TiV (P4/nmm), (001) facet, 6.4-Å-thick slab by GGA-PBEsol => surface formation energy 1.55 J m-2
PdScY (P31m), point defect Ta_Sc, 1-in-9 replacement by HSE => energy of substitution 1.39 eV
Pt3S4SeTe (R3), 2D slab, thickness 1 layer by rVV10 (remark: doubtful) => ionization potential (IP) 5.59 eV
Ag2As2Si (I-42d), (110) facet, 7.2-Å-thick slab by GGA-PBEsol => E_vac − E_CBM 4.08 eV
Ir2MgSn2, thin (10-10)-oriented layer, film thickness ~12 Å, plane indexed on the ordered lattice, Co replacing the outermost Ir atoms by HSE (remark: doubtful) => work function φ 4.37 eV
CaGaIn3Ti2 (Fmm2) by GGA-PBEsol => compression modulus 79 GPa
wurtzite BP (P6_3mc), point defect Ni_B, 1-in-36 replacement by LDA (remark: doubtful) => cell spin magnetic moment 0.951 μ_B, max. atomic spin moment ms 0.358 μ_B
As2K2PbSn (P3m1), (11-20) facet, 4.2-Å-thick slab by TM => ionization potential (IP) 3.45 eV
AgCuSc4 (P4/mmm) by HSE => average DOS within approximately ±0.2 eV of the Fermi level 0.685 states/eV per atom, electron spin polarization in an energy window around EF 1.71 %, max. atomic spin moment ms 0.407 μ_B
Ir4Mg2Si4Sr (I-42m), neutral point defect V_Mg, 33-atom cell, chemical potentials of the pure elements by rev-vdW-DF2 (remark: doubtful: it includes the strain energy of another functional's geometry) => E_f 1.82 eV
HfS2Se2Zr (C2/m), 2D slab, thickness 1 layer by r²SCAN+rVV10 => ionization potential (IP) 6.24 eV
Al2Cs2O7Sb2 (P-3m1), point defect Rb_Cs, 1-in-6 replacement by revM11 => calculated widest band gap in the vicinity of the Fermi level 9.794 eV, calculated E_LUMO − E_HOMO 9.794 eV
Ru4ScSn6 (I-42m), (001) facet, 9.8-Å-thick slab by r²SCAN+D3(BJ) => average DOS within approximately ±0.2 eV of the Fermi level 0.628 states/eV per atom
YLu3As2SbBi (Pm) by BEEF-vdW (remark: doubtful: it includes the strain energy of another functional's geometry) => ΔHf -1.10 eV/atom
MoSe3SnTe (Pm), 2D slab, thickness 1 layer by r²SCAN+rVV10 (remark: doubtful) => work function φ 5.56 eV
KRh2P2 (I4/mmm), (101) surface, 7.4 Å film by r²SCAN+SOC => surface formation energy 1.07 J m-2